DFT results

GGA-PBEsol gives MoNi9As2 (space group P4/mmm) a N(E) within ~0.4 eV of EF of 1.024 states/eV per atom.